Calculated properties

| crystal | symmetry | case | theory | lowest optical phonon at the zone centre (negative if imaginary) [cm⁻¹] |
|---|---|---|---|---|
| Ti (titanium) | P6/mmm, no. 191 | (101̄0) in-plane biaxial strain of +3% | DFT-LDA | 110.3 |